Computed values

| formula | symmetry | system | method | remark | bulk modulus B$_{0}$ [GPa] | experiment |
|---|---|---|---|---|---|---|
| YV$_{3}$O$_{6}$ | R3 | - | PET-OMat-S (machine-learned potential) | - | 173 | - |
| VMo$_{2}$C$_{3}$ | P$\bar{6}$m2 | - | SevenNet-l3i5 (machine-learned potential) | - | 348 | - |
| CaAl2 | I4/mmm | - | DFT-PBEsol | - | 43 | CaAl2 (Fd-3m): bulk modulus 47 GPa |
| SrHCl | P6$_{3}$/mmc | - | DFT-PBE | - | 34 | - |
| PbSi$_{5}$C$_{6}$ | P31m | - | DFT-PBE | - | 188 | - |
| ZrSiSe | P4/nmm | lattice parameters set to ZrSiTe values | MACE-MPA-0+D3(BJ) (machine-learned potential) | - | 40 | ZrSiSe (tetragonal P4/nmm): bulk modulus 80 GPa (298 K, Birch-Murnaghan fit, B0' = 16, high-pressure synchrotron XRD) |
| Zr$_{3}$Nb$_{2}$N$_{5}$ | R$\bar{3}$m | - | SevenNet-0 (machine-learned potential) | - | 287 | - |
| Sc6GaAlN8 | P3m1 | - | MACE-MPA-0 (machine-learned potential) | doubtful | 157 | - |
| BSb | P-6m2 | - | DFT (LDA) | - | 54 | - |
| LuAuSn | F$\bar{4}$3m | - | DFT-PBEsol | - | 99 | - |
| WZrS4 | P-6m2 | - | GFN1-xTB (tight binding) | doubtful: it relaxed to a cell whose proportions differ from the given one's by over 8% | 58 | - |
| Pd$_{3}$Ag | I4/mmm | - | EAM (force field) | - | 172 | - |